Computed values

Compound & Space group & System & Functional & Remark & ΔH$_{f}$ [eV atom⁻¹] & observed \\
\hline
CuAl3 & Cmmm & - & MACE-MPA-0 (machine-learned potential) & - & -0.04 & - \\
monoclinic Zr$_{5}$TiN$_{6}$ & C2/m & - & DFT-r2SCAN & doubtful: it includes the strain energy of another functional's geometry & -1.95 & - \\
trigonal Mg$_{3}$Zn$_{5}$O$_{8}$ & P3m1 & P3m1 order with 38% unlike pairs & PBEsol+D3(BJ) & doubtful: it includes the strain energy of another functional's geometry & -1.92 & - \\
trigonal AuAgPdSn & P3m1 & - & DFT-r2SCAN & doubtful: it includes the strain energy of another functional's geometry & 0.08 & - \\
rhombohedral TaNb$_{6}$N$_{7}$ & R$\bar{3}$ & - & PET-OMat-S (machine-learned potential) & - & -0.94 & - \\
orthorhombic SnSiO$_{4}$ & Cmmm & - & revTPSS & doubtful: it includes the strain energy of another functional's geometry & -2.08 & - \\
L12 TiPt3 & Pm-3m & - & TPSS & - & -0.86 & - \\
monoclinic Sn$_{2}$Si$_{4}$C$_{5}$Ge & Pm & - & DFT-r2SCAN & - & 0.18 & - \\
trigonal Cs$_{4}$RhAuC$_{4}$ & P$\bar{3}$m1 & - & PET-OMat-S (machine-learned potential) & - & 0.11 & - \\
beta-Zr$_{2}$N$_{2}$S & - & - & DFT-PBEsol & - & -1.87 & - \\
orthorhombic Sr$_{4}$HfMn$_{3}$O$_{12}$ & Cmmm & - & PBE+U & - & -2.79 & - \\
monoclinic InAlN$_{2}$ & Cm & - & LAK & doubtful: it includes the strain energy of another functional's geometry & -0.80 & - \\
HfZr2TiSe8 & I-42m & - & DFT-PBE & - & -1.02 & - \\
orthorhombic ZrWSi$_{2}$ & Pmmm & - & DFT-PBE & - & -0.14 & - \\
rutile niobium(IV) oxide & - & - & DFT-PBEsol & - & -2.65 & formation enthalpy = -190.9 kcal/mol (tetragonal, TiO2 type, 298 K) \\
rhombohedral scandium orthoaluminate & R$\bar{3}$c & - & SevenNet-l3i5 (machine-learned potential) & - & -3.17 & - \\
Sn2Si3Ge5 & Imm2 & - & DFT-PBEsol & - & 0.05 & - \\
Fe6Al2C & P4/mmm & - & MACE-MPA-0 (machine-learned potential) & - & -0.20 & - \\
monoclinic MnTeO$_{3}$F & P2$_{1}$/c & - & PBE+U & - & -1.96 & - \\
rhombohedral Ta$_{2}$Nb$_{2}$WP$_{5}$ & R$\bar{3}$m & - & PET-OMat-S (machine-learned potential) & - & -0.33 & - \\
orthorhombic anhydrous lithium hydroxide & Cmcm & - & PBE+D3 & - & -1.53 & LiOH (P4/nmm): formation enthalpy = -484.93 kJ/mol (298.15 K) \\
orthorhombic YSc$_{4}$N$_{5}$ & Immm & - & DFT-PBEsol & - & -2.01 & - \\
trigonal Cd$_{2}$MnS$_{2}$Se & P3m1 & - & DFT (LDA) & not the ground state; doubtful: it includes the strain energy of another functional's geometry & -0.44 & - \\
ZrSnSe$_{4}$ & - & isolated sheet & PET-OMat-S (machine-learned potential) & - & -0.80 & - \\